Calculated properties

TM gives BaCuZn2 (space group Cmcm) (+1.5% strain along [100], no Poisson relaxation) a density of states within about 0.2 eV of the Fermi energy of 0.527 states/eV per atom.

TM predicts that Nb2WCo4Pt (space group Pmmm) has a density of states within about 0.2 eV of the Fermi energy of 0.794 states/eV per atom.

PBEsol gives MnPtCo3Ni3 (space group Amm2) ((010) biaxial strain, ε = +1.5%) a density of states within about 0.2 eV of the Fermi energy of 1.151 states/eV per atom, a spin polarisation of the electronic states near the Fermi level of -33.23 %, a maximum spin magnetic moment on a single atom of 2.961 μB, a ΔE vs. the undeformed cell of 2.731 meV per atom and a mean biaxial stress (tension positive) of 2.859 GPa.

PBEsol predicts that CaHgGe (space group P4/nmm) has a density of states within about 0.2 eV of the Fermi energy of 0.295 states/eV per atom and a total energy with respect to the P63/mmc structure of 57.15 meV per atom.